| Formula | Symmetry | Case | Method | Remark | Ballistic conductance relative to the clean film along the same crystal direction |
|---|---|---|---|---|---|
| tantalum(III) nitride | P6̄m2 | suspended (0001)-oriented film, 1.3 nm in thickness,, 9 atomic layers, Ta-terminated on both sides, ordered N adlayer of 6.7 atoms/nm² on the top surface, T = 300 K, transport along [112̄0] | r2SCAN | not checked against measurements; a slightly lower magnetic state may exist; for the clean film: magnetic here, unlike the bulk, perhaps spuriously; for the clean film: functionals differ widely on its moments; for the clean film: not relaxed again in its lowest spin state; for the clean film: another spin state competes | 1.15 |
| TiSi2 | Fddd | free-standing 0.87 nm thick (111) film, with a the shortest axis and c the longest, 14 atomic layers, both faces Si-terminated and cut 0.28 Å above the next Si layer, with 4.4 O atoms/nm² adsorbed in an ordered layer on the top face, 300 K, current along [1-10] | PBEsol on rescaled r2SCAN geometries | not checked against measurements; partly reconstructed from the ideal cut; for the clean film: partly reconstructed from the ideal cut | 0.840 |